Computed values

1. orthorhombic cesium rubidium strontium chloride CsRbSr2Cl6 (space group Cmmm, orthorhombic): HSEsol m_e* 0.42 mₑ
2. rhombohedral Cl2F2La2Se (space group R-3m, rhombohedral), atomically thin sheet, 1-layer slab: LDA m_e* 0.78 mₑ
3. tetragonal rubidium palladium hydride Rb2PdH4 (space group I4/mmm, tetragonal): HSE06 m_e* 0.88 mₑ
4. monoclinic mercury strontium zinc oxide Hg2SrZnO4 (space group P2/m, monoclinic): PBEsol m_e* 0.48 mₑ
5. monoclinic strontium calcium oxide SrCa4O5 (space group C2/m, monoclinic): HISS (remark: doubtful) m_e* 0.53 mₑ
6. orthorhombic barium strontium oxide BaSr2O3 (space group Immm, orthorhombic): HSE06 (remark: doubtful) m_e* 0.50 mₑ
7. orthorhombic Ag4MgS8Si2Zn (space group Amm2, orthorhombic): HLE17 m_e* 0.29 mₑ
8. orthorhombic gallium aluminum phosphide Ga2AlP3 (space group C222, orthorhombic): r2SCAN+rVV10 (remark: doubtful) m_e* 0.37 mₑ
9. orthorhombic BrOSc (space group Pmmn, orthorhombic), atomically thin sheet, 1-layer slab: HSE06+D3(BJ) m_e* 1.05 mₑ
10. orthorhombic AlGa2N2P (space group Imm2, orthorhombic): HISS (remark: doubtful) m_e* 0.35 mₑ
11. orthorhombic ClScSe (space group Pmmn, orthorhombic), atomically thin sheet, 3L: r2SCAN (remark: doubtful) m_e* 1.83 mₑ
12. Rb7KH2Cl2Br4 (space group Cm): PBEsol (remark: doubtful) m_e* 0.84 mₑ